Simulation summary

orthorhombic Nb1 P2 Ta1 [No. 44] | DFT (PBE) | formation energy from the elements -0.99 eV atom⁻¹
ZrSiC2 [P63mc] | DFT (PBEsol) | formation energy from the elements 0.02 eV atom⁻¹
orthorhombic Nb2 O5 [No. 55] | RPBE (remark: doubtful: it includes the strain energy of another functional's geometry) | formation energy from the elements -2.54 eV atom⁻¹; vs expt.: Nb2 O5 (phase not stated): formation enthalpy = -455.2 kcal/mol (298 K, combustion calorimetry)
rhombohedral Cl6 Mn1 Sn1 [No. 146] | rev-vdW-DF2 | formation energy from the elements -1.13 eV atom⁻¹
PbF2 [Fm-3m], started as Aea2 | PET-MAD-S 1.6 (machine-learned potential) | formation energy from the elements -2.60 eV atom⁻¹; vs expt.: formation enthalpy = -675.99 kJ/mol, or -2.3354 eV/atom (beta, 298.15 K)
trigonal O2 Ti1 [No. 154] | DFT (PBEsol) | formation energy from the elements -3.01 eV atom⁻¹; vs expt.: O2 Ti1 (phase not stated): formation enthalpy = -912 kJ/mol (298 K)
orthorhombic O5 Ti1 W1 [No. 31] | DFT (PBEsol) (remark: doubtful: it includes the strain energy of another functional's geometry) | formation energy from the elements -2.50 eV atom⁻¹
orthorhombic Au2 Pb1 Sb2 [No. 63] | r²SCAN+SOC (remark: doubtful: it includes the strain energy of another functional's geometry) | formation energy from the elements 0.19 eV atom⁻¹
monoclinic Cd1 O6 Si2 Sn1 [No. 15] | SCAN (remark: doubtful: it includes the strain energy of another functional's geometry) | formation energy from the elements -2.35 eV atom⁻¹
cubic Pt1 Si1 Ti1 [No. 216] | optB88-vdW | formation energy from the elements -0.92 eV atom⁻¹
BaNb3O6 [R3m] | DFT-LDA (remark: doubtful: it includes the strain energy of another functional's geometry) | formation energy from the elements -2.65 eV atom⁻¹
orthorhombic Al1 P1 S4 [No. 23] | PBE+D3(BJ) | formation energy from the elements -0.65 eV atom⁻¹
tetragonal Ge1 Pb1 Si14 [No. 115] | r2SCAN meta-GGA | formation energy from the elements 0.09 eV atom⁻¹
trigonal Pt3 S1 Se9 V2 [No. 156] | PBE+D3(BJ) | formation energy from the elements -0.46 eV atom⁻¹
tetragonal Al2 Ba3 Hf3 O2 [No. 115] | r²SCAN+rVV10 (remark: doubtful: it includes the strain energy of another functional's geometry) | formation energy from the elements -0.84 eV atom⁻¹
monoclinic Pt1 Te4 Ti1 [No. 10] | DFT (PBEsol) (remark: doubtful: it includes the strain energy of another functional's geometry) | formation energy from the elements -0.45 eV atom⁻¹